Simulation summary

compound & case & method & remark & result \\
\hline
beta-SiC & vanadium substituting for silicon, 3C polytype, charge 0, spin 1/2, about D2d symmetry, nucleus: V with 4 C at 1.96 Å, part of the defect and with the most spin & DD-PBE0 on HSE06 geometries & transition-metal guests' couplings missed their lab check; the orbital term is left out, and may be large & A_iso(⁵¹V) -60.0 MHz; vanadium-51 axial hyperfine parameter b (with A∥ = a + 2b) -91.4 MHz \\
wurtzite BeO with Zn on 33.3% of the cation sites & stress-free, one quasi-random Be32Zn16O48 cell, uniform polarization reversal through the layered hexagonal structure & r2SCAN & - & switched charge density along c divided by two (P_s) 108.3 μC/cm2 \\
rutile GeO2 & technetium substituting for germanium (TcGe), most stable configuration of each charge state & HSE06 & the supercell may bias an open shell's anisotropy; not checked against measurements & ε(+2/+1) − E_VBM at ΔV/V = -1.5% (hydrostatic) 0.522 eV; ε(+2/+1) − E_VBM at ΔV/V = +1.5% (hydrostatic) 0.548 eV; thermodynamic transition level ε(+2/+1) relative to the valence band maximum under -2% biaxial strain in the (001) plane 0.525 eV; thermodynamic transition level ε(+2/+1) relative to the valence band maximum under +2% biaxial strain in the (001) plane 0.591 eV; Fermi level above E_V at which the stable charge state changes between +2 and +1, at -1% strain under uniaxial stress along [100] 0.536 eV; Fermi level above E_V at which the stable charge state changes between +2 and +1, at +1% strain under uniaxial stress along [100] 0.546 eV \\
product complex for the gas-phase ligand-exchange reaction TaF5 + GeH4 → TaHF4 + GeH3F & spin singlet & ωB97X-D3(BJ) & - & r(Ta–F) of the scissile bond 2.23 angstrom; bond order (Mayer) of the Ta–F bond broken on going from reactants to products 0.28; r(Ge–H) of the scissile bond 2.57 angstrom; bond order (Mayer) of the Ge–H bond broken on going from reactants to products 0.05; Ta–H distance (bond formed in the reaction) 1.79 angstrom; Mayer bond index of the Ta-H bond that the reaction creates 0.90 \\